Simulation summary

AlCl3 adsorbed on H-terminated 4H-SiC(0001), with one H on each top Si atom, not dissociated, surface concentration 1.02E14 cm-2 | RPA+rSE@PBEsol//r2SCAN+rVV10 (remark: not checked against measurements; counts from the monomer, though the vapour can be largely dimers) | adsorption energy (negative if bound): -0.42 eV
the reaction Ta(CH3O)5* + H* → Ta(CH3O)4* + CH3OH* on Al-terminated Al3Ta(110) | r2SCAN+rVV10//rev-vdW-DF2 (remark: the same calculation in rev-vdW-DF2 missed its lab check) | activation barrier from the separately adsorbed reactants: 1.83 eV
amorphous gallium zinc oxide with an atomic Ga:Zn ratio of 1:2, O atom (bonded to 1 Ga and 3 Zn; 3.32 Å from the defect) at an O vacancy (charge +2; the missing O was bonded to 2 Ga and 2 Zn; nearest metals Ga at 2.1 Å, Zn at 2.4 Å, Zn at 2.8 Å, Ga at 3.0 Å and Zn at 3.4 Å) | HSE06 on r2SCAN geometries (remark: such values missed their lab check; a learned potential made the glass; includes a lasting rearrangement of the glass) | quadrupole coupling C_Q of ¹⁷O: 2.67 MHz
gas-phase electron-impact dissociative ionization e + In(CF$_3$)$_3$ → In(CF$_3$)$_2$⁺ + CF$_3$ + 2e | B2GP-PLYP-D3(BJ)//ωB97X-D3(BJ) (remark: not checked against measurements) | thermochemical threshold energy at 0 K: 10.00 eV